Computed values

With PBE0-D3(BJ), we obtain for the gas-phase reaction ZnHI → ZnI + H a Zn-H distance to the leaving ligand in the reactant of 1.514 Å, a total Wiberg-Mayer bond order to the leaving ligand of 0.61, a relaxed force constant of the bond that breaks of 232 N/m, a Bader charge on the leaving ligand in the reactant of -0.30 e and an electronic dissociation energy to unrelaxed fragments of 321 kJ/mol.